amorphous HfO2 with 6.7×10¹⁴ OH/cm², reaction O-H* + Ru(tmm)(CO)3 → O-Ru(CO)3(tmm·H)* (Ru(tmm)(CO)3 = tricarbonyl(trimethylenemethane)ruthenium) at a full inhibitor layer of bis(dimethylamino)dimethylsilane (bound by SiMe2(NMe2)2 + H* → SiC4H12N* + C2H7N; 1.7 per nm²), less one molecule per cell,, A = 1.19 nm² per cell by r2SCAN+rVV10 (remark: not checked against measurements; one patch of a glass that a learned potential made) -> transition-state energy (relative to the separated reactants) 0.71 eV, activation barrier (from the adsorbed state) 1.64 eV, shift of the transition-state energy by the inhibitor (inhibited less uninhibited surface, each at its best site) 0.42 eV, reaction energy (from the separated reactants to the adsorbed products) -0.52 eV
nitrogen incorporated in place of oxygen in an amorphous Ga-Zn-O network (Ga-to-Zn ratio of 2 to 1), O site with bond lengths of 1.85, 2.03 Å (O–Ga) and 2.12, 2.15 Å (O–Zn) before defect formation, ε_F at the CBM, μ = ½E(N2) and ½E(O2) by HISS (remark: a learned potential made the glass; not checked against measurements, and a related check on crystals missed; one site in one model) -> formation energy (charge -1) 3.01 eV